At the r2SCAN level, KEuSi2O6 [P4/mmm, No. 123] shows an E_form of -2.73 eV atom⁻¹.
At the r2SCAN level, TmPO4 [I41/amd] shows a volumetric mass density of 6.37 g/cc and an E_compound − E_competing phases of -187 meV per atom.
According to r2SCAN0, silica (SiO2) [C2221, No. 20] has a magnetic moment per atom of 0.00 μ_B/atom.
At the r2SCAN+rVV10 level, Pb29O50 [Pm] (no spin) shows a compression modulus of 29 GPa.